We ran LDA on polar orthorhombic (Pca21) HfO2 with Al on 6.25% of the cation sites and compensating vacancies on 1.56% of the O sites (clamped to the polar phase's (111) plane at 0% biaxial strain, in its own lowest orientation, one quasi-random Hf30Al2O63 cell) (remark: not checked against measurements) and found that its pseudocubic lattice parameter, shortest axis is 4.961 Å, its middle pseudocubic lattice parameter is 4.976 Å and its long-axis lattice parameter of the pseudocubic cell is 5.167 Å. We ran ωB97M-V/SMD//B3LYP-D4 on the aqueous oxidation of the Si-H bond of Si(SiH3)(NH2)(OH)-H (a cluster model of silicon with nitrogen) by peracetic acid (3 more waters included explicitly, 1 mol dm⁻³ etchant, oxidation proceeds stepwise) (remark: this method missed its lab check; the change with temperature is unreliable; probably overstates the barrier, as another protonated group would leave first) and found that its Gibbs free energy of activation ΔG‡ at 80 °C for the greatest climb from the reactants or any previously reached minimum is 57.1 kJ/mol and its log10 of the per-bond transition state theory rate in s⁻¹ at 80 °C in 1 M etchant is 4.4.